Q: What does SCAN+rVV10 give for a (001) slab of CdSn4Se5 (I4/mmm, tetragonal) (14.7 Å thick film)?
A: The electronic density of states near the Fermi level (within about 0.2 eV) is 0.114 states/eV per atom.

Q: What does DFT-HSE06 give for a film with its surfaces parallel to the (311) planes of NiSi2 (nickel disilicide) (ca. 15 Å thick, outermost silicon exchanged for tin)?
A: The electronic density of states near the Fermi level (within about 0.2 eV) is 0.144 states/eV per atom.

Q: What does DFT-PBEsol give for the (100) surface of Cu3SbTe4 (I-42m) (15.1 Å film)?
A: The electronic density of states near the Fermi level (within about 0.2 eV) is 0.540 states/eV per atom.

Q: What does DFT-r2SCAN give for the (100) surface of La3Ni2N3P2 (I4/mmm) (7.5 Å film)?
A: The electronic density of states near the Fermi level (within about 0.2 eV) is 0.477 states/eV per atom.

Q: What does DFT-PBEsol give for BaPdIn (P-62m, hexagonal)?
A: The electronic density of states near the Fermi level (within about 0.2 eV) is 0.645 states/eV per atom, the G_H is 19.22 GPa, the isotropic Young's modulus in the Voigt–Reuss–Hill (VRH) scheme is 51.32 GPa, the single-crystal elastic constant C11 is 67.28 GPa, the single-crystal elastic constant C12 is 33.49 GPa and the single-crystal elastic constant C13 is 49.92 GPa.

Task: estimate the DFT-PBEsol result for a (110) slab of L21 VNi2Al (4.1 Å thick film).
Answer: electronic density of states near the Fermi level (within about 0.2 eV) 0.816 states/eV per atom

Task: estimate the DFT-r2SCAN result for a film with its surfaces parallel to the (001) planes of CeTeCl (ca. 8 Å thick, outermost tellurium exchanged for selenium).
Answer: electronic density of states near the Fermi level (within about 0.2 eV) 1.805 states/eV per atom, degree of spin polarisation around E_F 100 % and maximum local spin moment 1.016 μ_B

Task: estimate the DFT-r2SCAN result for the (010) surface of MoPd5 (Cmmm) (5.8 Å film).
Answer: electronic density of states near the Fermi level (within about 0.2 eV) 1.009 states/eV per atom